crystal, symmetry, system, method, result
tetragonal cadmium silver tin sulfide CdAg₂SnS₄, "I-4, #82", -, HSE06, average electron effective mass 0.17 m0
Sb2Te3, I41md, on the lattice of In2Te3, HSE06, computed smallest valence-to-conduction band gap at the same k-point 0.664 eV